r²SCAN predicts that AcO$_6$TlU in P$\bar{3}$1c, trigonal has a volume of 16.8 Å³ per atom.